Calculated properties

When the aqueous oxidation of the Si-As bond of SiH2(OH)-AsH2 (a cluster model of arsenic-doped silicon) by H2O2 with HCl (3 further explicit waters, etchant at 1 mol/L, its parts already together, multistep oxidation) is calculated with ωB97M-V/SMD//B3LYP-D4 (remark: this method missed its lab check; no saddle was found, so a constrained structure stands in for it), the ΔE<sub>elec</sub> of TS1 (Si-O formation) vs. separated reactants is 15.9 kJ mol⁻¹.
We ran ωB97M-V/SMD//B3LYP-D4 on the aqueous cleavage of the Ge-Ge bond of Ge(GeH3)3-GeH3 (a cluster model of germanium) by OH⁻ with N(CH3)4⁺ (3 further explicit waters, etchant at 1 mol/L, its parts already together, direct path with no adduct) (remark: this method missed its lab check; no saddle was found, so a constrained structure stands in for it) and found that its electronic energy of the first transition state relative to the separated reactants (Ge-O forms and Ge-Ge breaks) is 30.5 kJ/mol.
We ran ωB97M-V/SMD//B3LYP-D4 on the aqueous cleavage of the Al-N bond of Al(OH)2(H2O)-NHAl(OH)2(H2O) (a cluster model of AlN) by NH2OH (by its O) (3 further explicit waters, etchant at 1 mol/L, a path on which the metal first binds the new group) (remark: this method missed its lab check; includes the metal's uptake of water; the metal may hold too few waters; forms with a further bridge, which can be much lower, were left out) and found that its ΔE<sub>elec</sub> of TS1 (Al-O formation) vs. separated reactants is -66.8 kJ mol⁻¹ and its electronic energy of the product complex relative to the isolated reactants is -144.9 kJ mol⁻¹.
We ran ωB97M-V/SMD//B3LYP-D4 on the aqueous cleavage of the Si-Si bond of SiF2-Si on an edge of a ten-atom cage cut from silicon and capped with H, as on a (100) face (a cluster model of silicon) by NH2O⁻ (3 further explicit waters, etchant at 1 mol/L, associative path) (remark: this method missed its lab check; no saddle was found, so a constrained structure stands in for it) and found that its ΔE<sub>elec</sub> of TS1 (Si-O formation) vs. separated reactants is -36.2 kJ mol⁻¹ and its electronic energy of the fourth transition state relative to the separated reactants (Si-Si breaks) is -122.1 kJ/mol.